When AlFeCrB2 (Amm2) is calculated with DFT-r2SCAN, the enthalpy of formation is -0.34 eV per atom.
We ran DFT-r2SCAN on CaGeSeO6 (P312) and found that its energy separation between the two highest valence bands is 0.02 eV.
We ran DFT-r2SCAN on Pd3Ca2GeSi4 (P-4m2) and found that its average Bader volume of Ca is 13.2 Å³, its average Bader volume of Pd is 21.6 Å³, its average Bader volume of Ge is 19.2 Å³ and its average Bader volume of Si is 16.5 Å³.
When BiIn3Pt4Ba2 (P-4m2) is calculated with DFT-r2SCAN, the lightness (L*) is 82, the a* (CIELAB colour) is 1, the CIELAB yellow-blue coordinate b* is 15 and the chroma C* is 15.
When AuLa6N (R-3) is calculated with DFT-r2SCAN, the J_s is 0.086 T and the P(E_F) is 2 %.
We ran r2SCAN+rVV10 on Cr2Cs5S6 (P1) and found that its NN Cr–S separation is 2.15 Å and its NN Cs–S separation is 3.35 Å.
We ran r2SCAN+rVV10 on ScYCa2Te4 (P2/m) and found that its zz component of the Y electric-field-gradient tensor in its principal axis system is -0.42 ×10²¹ V/m², its EFG asymmetry parameter η at the Y site is 0.78, its zz component of the Sc electric-field-gradient tensor in its principal axis system is -0.37 ×10²¹ V/m², its EFG asymmetry parameter η at the Sc site is 0.09, its magnitude of e²qQ/h at the Sc site is 1.99 MHz and its max. NQR freq. (Sc) is 0.427 MHz.
We ran DFT-r2SCAN on SnNi2Y (Fm-3m) and found that its average volume per atom is 16.7 Å3/atom.
We ran DFT-r2SCAN on Sc6TeSe3 (P2_1/m) and found that its average volume per atom is 22.4 Å3/atom.
We ran DFT-r2SCAN on Ru5V2Ge (Pbam) and found that its resistivity × MFP, worst axis is 30.8 ×10⁻¹⁶ Ω m².
We ran DFT-r2SCAN on Ta3P6TeO24 (R3) and found that its elastic constant C15 is 6.1 GPa.
We ran DFT-r2SCAN on RhCo2MgC (P4/mmm) (remark: metallic, and in good metals electrons carry most of the heat) and found that its Pugh ratio (K/G) is 1.85, its compressional wave velocity is 6.37 km/s, its v_t is 3.57 km/s, its mean sound velocity v_m is 3.97 km/s, its T_Debye is 521 K and its κ_min is 1.5 W m⁻¹ K⁻¹.